First-principles data

Task: estimate the DFT-r2SCAN result for GaZr3N5 [P2/m].
Answer: density 5.65 g/cm³ and cohesive energy 6.27 eV atom⁻¹

Q: What does DFT-r2SCAN give for MgTi3O4N2 [P1]?
A: The density is 4.17 g/cm³, the formation energy with respect to competing phases is 88 meV per atom and the cohesive energy is 6.30 eV atom⁻¹.

Q: What does DFT-r2SCAN give for InAlSn [Imm2]?
A: The density is 6.05 g/cm³, the formation energy with respect to competing phases is 218 meV per atom, the cohesive energy is 2.87 eV atom⁻¹ and the density of states at the Fermi energy is 0.43 per eV per atom.

Q: What does DFT-r2SCAN give for Li₄As₂O₇ [P1̄]?
A: The density is 3.17 g/cm³, the formation energy with respect to competing phases is 12 meV per atom and the cohesive energy is 4.36 eV atom⁻¹.

Task: estimate the r2SCAN+rVV10 result for I-Cu₂WSe₄.
Answer: density 6.33 g/cm³ and cohesive energy 4.29 eV atom⁻¹

Task: estimate the DFT-r2SCAN result for MgTaO [R-3m].
Answer: density 9.62 g/cm³, formation energy with respect to competing phases 290 meV per atom, cohesive energy 5.86 eV atom⁻¹ and density of states at the Fermi energy 0.40 per eV per atom

Q: What does DFT-r2SCAN give for HfMo₂Mn [P1]?
A: The density is 10.19 g/cm³, the formation energy with respect to competing phases is 65 meV per atom, the cohesive energy is 5.28 eV atom⁻¹ and the density of states at the Fermi energy is 0.56 per eV per atom.

Task: estimate the r2SCAN+U result for MnRu₂O₆ [P3̄1m].
Answer: density 6.06 g/cm³ and formation energy with respect to competing phases 60 meV per atom

Task: estimate the DFT-r2SCAN result for BaRh2Ge2As4 [P1].
Answer: density 6.58 g/cm³, formation energy with respect to competing phases 121 meV per atom, cohesive energy 4.11 eV atom⁻¹ and density of states at the Fermi energy 0.17 per eV per atom

Task: estimate the DFT-r2SCAN result for NaLi₂Mn₄N₃S [P4mm].
Answer: density 3.64 g/cm³, formation energy with respect to competing phases 274 meV per atom, cohesive energy 3.67 eV atom⁻¹ and density of states at the Fermi energy 0.30 per eV per atom

Q: What does r2SCAN+rVV10 give for CuGa₂RhS₅ [P1]?
A: The density is 4.54 g/cm³, the formation energy with respect to competing phases is -3 meV per atom and the cohesive energy is 4.22 eV atom⁻¹.

Q: What does DFT-r2SCAN give for Ba₂NdTi₃H₃O₆ [P6₃/mmc]?
A: The density is 5.76 g/cm³, the formation energy with respect to competing phases is 61 meV per atom and the density of states at the Fermi energy is 0.18 per eV per atom.

Q: What does DFT-r2SCAN give for SrMo2O6 [P-1] (no spin)?
A: The density is 5.11 g/cm³, the cohesive energy is 5.84 eV atom⁻¹ and the density of states at the Fermi energy is 0.065 per eV per atom.

Task: estimate the DFT-r2SCAN result for La₅Cu₂As [P2₁/c] (NM calculation).
Answer: density 6.61 g/cm³, cohesive energy 4.25 eV atom⁻¹ and density of states at the Fermi energy 0.994 per eV per atom

Q: What does r2SCAN+rVV10 give for Mn₃InGaAs₄ [R3m]?
A: The density is 6.02 g/cm³, the formation energy with respect to competing phases is 120 meV per atom, the cohesive energy is 3.44 eV atom⁻¹ and the density of states at the Fermi energy is 0.29 per eV per atom.

Task: estimate the DFT-r2SCAN result for Ta₃N₄ [P2₁/m].
Answer: density 13.80 g/cm³, formation energy with respect to competing phases -8 meV per atom, cohesive energy 7.46 eV atom⁻¹ and density of states at the Fermi energy 0.21 per eV per atom